crystal & space group & system & functional & remark & result \\
\hline
Mg-doped anatase TiO2 with 1 Mg substituting for Ti and 1 oxygen vacancy per 16 formula units & - & lowest arrangement found, stress-free, space group Pm, the ideal anatase cell's axes a ≤ b & LDA & the same calculation in r2SCAN+rVV10 missed its lab check; the cell is polar, so this may be a frozen ferroelectric's response & soft-mode frequency along the a axis 200 1/cm; b-axis soft-mode frequency 253 1/cm; soft-mode frequency along the c axis 327 1/cm; relative contribution of the soft mode to the lattice dielectric constant along a 0.18; proportion of the ionic dielectric response along b arising from the soft phonon 0.34; relative weight of the soft mode in the phonon part of the permittivity (E ∥ c) 0.19 \\
AuAl2 & Fm-3m & fluorite-type structure, in tension along [100], other stresses relaxed & RPBE & not checked against measurements; in r2SCAN an instability sets in before the peak & critical engineering strain ε_c at peak tensile stress 35 % \\
bond-breaking step HCOOH* → COOH* + H* on fluorine-precovered molybdenum (110), 7.1 F nm⁻² & - & 1.12 nm² cell & rev-vdW-DF2 & this method missed its lab check on clean surfaces' barriers; the barrier may be too high, as the path starts above the reactants' lowest state; the layer rearranges into a higher form than its reference, and a lower one may exist & reverse activation energy relative to the separately adsorbed products 0.71 eV; ΔE_a,app (covered − clean), with gas-phase reference states 0.43 eV \\
aqueous-phase Si-N cleavage by HF + AcOH in Si(NHSiH3)2F-NHSiH3 (SiN cluster model) & - & 3 further explicit waters, etchant at 1 mol/L, its parts already together, associative path & LC-ωPBE-D3(BJ)/SMD//B3LYP-D4 & this method missed its lab check & ΔG of the reactant complex vs. separated reactants (25 °C) 29.7 kJ/mol; G(TS1) − G(separated reactants) for Si–F formation at 25 °C 49.2 kJ/mol; free energy of intermediate 1 (adduct) at 25 °C with respect to the separated reactants 24.9 kJ/mol; ΔG(separated reactants → adduct Int2) at 25 °C -9.9 kJ/mol; Int3 adduct free energy vs. free reactants (25 °C) -11.2 kJ/mol; G(TS3, Si-N breaking) − ΣG(isolated reactants) at 25 °C 7.8 kJ/mol \\